InSe, two-dimensional crystal, 2L, parallel orientation, Se eclipsing Se by HSEsol => ionization energy 6.3 eV
MoS2, sheet, two layers, turned 180°, S over S by PBE+D3(BJ) => ionization energy 5.7 eV
BiSbTe₃, two-dimensional crystal by PBEsol+D3(BJ) => ionization energy 5.1 eV
TiS2, sheet, two layers, parallel, S over S by vdW-DF2 => ionization energy 6.2 eV
ordered AlTe₀.₅Se₀.₅, two-dimensional crystal, two monolayers stacked with a 180° twist, selenium above tellurium by PBE+D3(BJ) (remark: doubtful) => ionization energy 5.0 eV
ScSbTe3, sheet by PBE+D3(BJ) (remark: doubtful) => ionization energy 4.4 eV
BiSbSTe2, sheet, two layers, parallel, Te over Te by PBE+D3 (remark: doubtful) => ionization energy 4.9 eV
InGaS2, sheet, two layers, turned 180°, S over a hollow by DFT-LDA (remark: doubtful) => ionization energy 6.5 eV
BiSbSe₂Te, two-dimensional crystal, 2L, θ = 180°, Se atop Se by r2SCAN+D3(BJ) => ionization energy 5.6 eV
SnS₂, two-dimensional crystal, 2L, θ = 180°, S atop S by PBEsol+D3(BJ) => ionization energy 7.1 eV
Y₂Te₂Se, two-dimensional crystal, 2L, θ = 180°, Te atop Te by revPBE+D3(BJ)-ATM => ionization energy 5.6 eV
BN, two-dimensional crystal, two monolayers stacked with a 180° twist, nitrogen above boron by DFT-LDA => ionization energy 6.2 eV